FeSn in Pmma by r2SCAN+SOC => spin magnetisation 0.80 T
triclinic KFeHBP₂O₉ in P1̄ by r2SCAN+U => mean Bader basin volume (K) 18.9 Å³, mean Bader basin volume (Fe) 7.5 Å³, mean Bader basin volume (H) 3.0 Å³, mean Bader basin volume (B) 1.1 Å³, mean Bader basin volume (P) 2.7 Å³, mean Bader basin volume (O) 15.0 Å³
tetragonal SrMg₂Ir₂B in P4/mmm by r2SCAN => absorption of a small sphere in water (400 to 700 nm) 16 μm²/μm³, absorption of a small sphere in water (700 to 1350 nm) 9.5 μm²/μm³
tetragonal Mg₁₂AgIn₃ in P4/mmm by r2SCAN => width of hyperbolic range 0.00 eV, mean interband ε2 from 800 to 2500 nm 60
hexagonal Ba₃SbBO₃ in P6₃/mmc by r2SCAN+rVV10 => shear modulus 29.2 GPa, Young's modulus 73.5 GPa, Poisson ratio 0.26, density 5.04 g/cm³, hydrostatic bulk modulus 48.6 GPa, universal anisotropy index 0.21
monoclinic Au₃ZnGa in P2₁/m by r2SCAN => states at the Fermi level per eV per atom of its element (Au 5d) 0.069, states at the Fermi level per eV per atom of its element (Zn 3d) 0.005, states at the Fermi level per eV per atom of its element (Ga 4s) 0.11, states at the Fermi level per eV per atom of its element (Ga 4p) 0.36
HfTiB3 in Cmcm by r2SCAN => shear modulus 230 GPa, Young's modulus 523 GPa, Poisson ratio 0.13, density 8.43 g/cm³, hydrostatic bulk modulus 237 GPa, universal anisotropy index 0.09
monoclinic Bi₂IrO₆ in Pc by r2SCAN => plasma frequency 0.37 eV, rms Fermi velocity 1.12 ×10⁵ m/s, resistivity times mean free path 428 ×10⁻¹⁶ Ω m², lowest plasma frequency 0.18 eV, highest plasma frequency 0.45 eV, resistivity times mean free path along best axis 296 ×10⁻¹⁶ Ω m²
Sc3Ni4Al2 in C2/m by r2SCAN => volume 15.5 Å³ per atom
orthorhombic CaPt₂In₅ in Immm by r2SCAN => width of hyperbolic range 0.00 eV, mean interband ε2 from 800 to 2500 nm 35
monoclinic titanous fluoride in C2/c by r2SCAN+U => energy above hull 0.0 meV/atom, density 3.15 g/cm³ [lab value: TiF3 (hexagonal, R-3c): density = 2.98 g/cm³ (298 K)]
CsMnSn3O8 in P1 by r2SCAN+U => sizes of spin moments (with spin-orbit coupling, Mn) 3.35 μB
tetragonal La₄SnSb₂ in I4̄2d by r2SCAN+rVV10 => interband ε2 (0.5 eV) 27, interband ε2 (0.75 eV) 8.8, interband ε2 (1 eV) 18, interband ε2 (1.25 eV) 20, interband ε2 (1.5 eV) 15, interband ε2 (2 eV) 8.6
Cu2MnSnSe3S in Cm by r2SCAN => elastic constant (C44) 30.6 GPa, elastic constant (C55) 30.7 GPa, elastic constant (C66) 12.5 GPa, elastic constant (C15) -0.1 GPa, elastic constant (C25) 0.1 GPa, elastic constant (C35) 0.1 GPa
cubic MnPdZnGa in F4̄3m by r2SCAN => states at the Fermi level 0.34 per eV per atom
cubic LaMn₄As₁₂ in Im3̄ by r2SCAN => electrons per atom (filled shells, La 5d) 2.2, electrons per atom (filled shells, La 4f) 0.2, band centre from the Fermi level (filled shells, La 4f) -2.04 eV, electrons per atom (filled shells, Mn 3d) 5.6, band centre from the Fermi level (filled shells, Mn 3d) -3.17 eV, electrons per atom (filled shells, As 4s) 1.7
Ra3SrBi2O9 in P-3m1 by r2SCAN => electrons per atom (filled shells, Bi 6s) 1.0, band centre from the valence band top (filled shells, Bi 6s) -8.23 eV, electrons per atom (filled shells, Bi 6p) 1.1, band centre from the valence band top (filled shells, Bi 6p) -3.42 eV, electrons per atom (filled shells, O 2p) 5.2, band centre from the valence band top (filled shells, O 2p) -1.30 eV
Mg2Co3Si in P63/mmc by r2SCAN => shear modulus 80.9 GPa, Young's modulus 200 GPa, Poisson ratio 0.24, density 5.31 g/cm³, hydrostatic bulk modulus 127 GPa, universal anisotropy index 0.09
rhombohedral Ta₄W₃ in R3̄m by r2SCAN => states at the Fermi level per eV per atom of its element (Ta 5d) 0.81, states at the Fermi level per eV per atom of its element (W 5d) 0.56
tetragonal TbCr₄Al₈ in I4/mmm by r2SCAN (remark: 4f moments left out) => log moment slope with log volume 0.99, hydrostatic bulk modulus 97.2 GPa
orthorhombic Ca₃GaSb₃ in Cmce by r2SCAN+rVV10 => distance to the next valence band 0.00 eV
Ca2LaRuC4 in C2/m by r2SCAN => electrons per atom (filled shells, La 5d) 2.1, band centre from the Fermi level (filled shells, La 5d) -2.94 eV, electrons per atom (filled shells, La 4f) 0.3, band centre from the Fermi level (filled shells, La 4f) -1.98 eV, electrons per atom (filled shells, Ru 4d) 7.3, band centre from the Fermi level (filled shells, Ru 4d) -2.34 eV
triclinic K₂AuSbBr₆ in P1 by r2SCAN+rVV10 => energy above hull 66 meV/atom, cohesive energy 2.79 eV/atom, density 4.31 g/cm³, formation energy with spin-orbit coupling -1.040 eV/atom
RuAuSb6 in C2/m by r2SCAN+rVV10 => resistivity times mean free path along worst axis 48.4 ×10⁻¹⁶ Ω m²